{"formula": "ordered AlTe0.5Se0.25S0.25", "case": "2D form", "xc": "PBE0@PBE", "IP [eV]": 6.43}
{"formula": "ordered Sn0.5Ge0.5N (010) surface", "sg": "Ima2", "case": "film thickness 3.9 Å", "xc": "HSE", "IP [eV]": 5.44}
{"formula": "Sr2HfTiO6", "sg": "I4/m", "case": "(100) surface, 8.4 Å film", "xc": "LDA+U", "IP [eV]": 6.18}
{"formula": "zinc-blende CdTe (110) surface", "case": "film thickness 6.9 Å", "xc": "HSE06@PBE", "IP [eV]": 5.65, "expt.": "ionisation energy = 5.78 eV ((110) face, photothreshold)"}
{"formula": "1T-HfSe2", "sg": "P-3m1", "case": "sheet, 3 layers", "xc": "PBE+D3(BJ)", "IP [eV]": 5.44}
{"formula": "ordered In0.25Ga0.25Al0.5N (010) surface", "sg": "Cm", "case": "film thickness 4.8 Å", "xc": "GGA-PBEsol", "IP [eV]": 5.34}
{"formula": "H1 Si3", "case": "2D form, Br substitution at the outermost H sites", "xc": "GGA-PBEsol", "IP [eV]": 5.35}
{"formula": "GaSe", "case": "neutral Se vacancy in a sheet, under -0.8% of biaxial strain in its plane, 36-atom cell", "xc": "DFT-LDA", "IP [eV]": 5.61}